{"compound": "Cu2SiSe3", "space_group": "Cc", "method": "r2SCAN+rVV10", "lattice thermal conductivity along a at 300 K by the Boltzmann equation in r2SCAN [W/(m K)]": 3.89, "lattice thermal conductivity along b at 300 K by the Boltzmann equation in r2SCAN [W/(m K)]": 3.92, "lattice thermal conductivity along c at 300 K by the Boltzmann equation in r2SCAN [W/(m K)]": 4.09, "free path beyond which half of the heat is carried at 300 K by the Boltzmann equation in r2SCAN [nm]": 147.0, "mean lattice thermal conductivity with one isotope of each element at 300 K by the Boltzmann equation in r2SCAN [W/(m K)]": 3.97, "share of the heat-carrying phonons' scattering that is by four-phonon collisions at 300 K by the Boltzmann equation in r2SCAN [%]": 15.7}
{"compound": "WC-type zirconium monotelluride(11-20) surface", "method": "r2SCAN meta-GGA", "surface energy [J/m2]": 1.10}
{"compound": "Ba2YInTe5", "space_group": "Cmc21", "system": "(061) surface", "method": "r2SCAN meta-GGA", "remark": "may be polar", "surface energy [J/m2]": 0.42}
{"compound": "RuSi2", "space_group": "Cmce", "method": "r2SCAN meta-GGA", "bulk modulus [GPa]": 201}
{"compound": "BaY2MgO5", "space_group": "Pnma", "method": "HSE06 hybrid DFT", "volume [Å³/atom]": 13.7}
{"compound": "InGaF6", "space_group": "R-3", "method": "r2SCAN+U", "volume [Å³/atom]": 13.0}
{"compound": "Ca2Pd2Bi(100) surface", "space_group": "Fdd2", "method": "r2SCAN meta-GGA", "surface energy [J/m2]": 0.66}
{"compound": "RbNaCrO4", "space_group": "P31c", "method": "r2SCAN meta-GGA", "magnetic moment [μB/atom]": 0.00}
{"compound": "Ba5SnI5", "space_group": "C2/m", "method": "G₀W₀@r2SCAN", "narrowing of the bands at the Fermi level by G0W0 from r2SCAN [%]": -4, "occupied bandwidth by G0W0 from r2SCAN [eV]": 0.42, "quasiparticle weight Z at the Fermi level by G0W0 from r2SCAN": 0.604}
{"compound": "Zn2Si2AsP3", "space_group": "C2", "method": "r2SCAN meta-GGA", "volume [Å³/atom]": 19.5}
{"compound": "Ba2Ge", "space_group": "Pnma", "method": "r2SCAN meta-GGA", "magnetic moment [μB/atom]": 0.00}
{"compound": "Ti3CrAl2", "space_group": "P-3m1", "method": "r2SCAN meta-GGA", "bulk modulus [GPa]": 109}
{"compound": "Pt4BeZn3", "space_group": "P4/mmm", "method": "r2SCAN meta-GGA", "bulk modulus [GPa]": 205}
{"compound": "Mn3Co4Al", "space_group": "P4/mmm", "method": "r2SCAN meta-GGA", "volume [Å³/atom]": 11.4}
{"compound": "Ag4Mn3O8", "space_group": "R32", "method": "r2SCAN+U", "density [g/cm³]": 6.81, "energy above competing phases [meV/atom]": -31}
{"compound": "Cd3ZnSe4", "space_group": "P-43m", "system": "gap: HSE06, wavelength: 193, thickness: 500", "method": "r2SCAN+rVV10", "calculated Kane energy of the transition across the least direct gap [eV]": 10.61}